Computed values

formula	symmetry	method	ΔH<sub>f</sub> [eV atom⁻¹]
Li<sub>4</sub>TaNb<sub>3</sub>O<sub>12</sub>	R3	PBE	-2.64